[r2SCAN molecular dynamics] Si(100)-(2×1), with one Br on each dimer atom, one impact of a neutral 50 eV Ar atom, incident along the normal, on a line that passes 0.93 Å from Br 2.1 Å above the top and 0.70 Å from Si at the top, slab at 0 K, depths below the host's highest atom, negative above it (remark: one trajectory, not a mean): distance from the projectile to its nearest atom (at 0.8 fs) = 3.84 Å, distance from the projectile to its nearest atom (at 5 fs) = 3.21 Å, distance from the projectile to its nearest atom (at 9.2 fs) = 2.59 Å, distance from the projectile to its nearest atom (at 13.5 fs) = 2.01 Å, distance from the projectile to its nearest atom (at 18.2 fs) = 1.56 Å, distance from the projectile to its nearest atom (at 20.4 fs) = 1.50 Å
[r2SCAN molecular dynamics] (101) α-cristobalite SiO2 with an OCH3 density of 4.9 nm⁻², one impact of a neutral 25 eV Ar atom, polar angle 0°, incoming line 2.00 Å from H (1.9 Å above top) and 1.51 Å from H (0.6 Å above top), 0 K substrate, depths below the host's highest atom, negative above it (remark: one trajectory, not a mean): distance from the projectile to its nearest atom (at 1.2 fs) = 2.99 Å, distance from the projectile to its nearest atom (at 7.1 fs) = 2.55 Å, distance from the projectile to its nearest atom (at 13 fs) = 2.24 Å, distance from the projectile to its nearest atom (at 19 fs) = 2.16 Å, distance from the projectile to its nearest atom (at 25 fs) = 1.87 Å, distance from the projectile to its nearest atom (at 31.1 fs) = 1.80 Å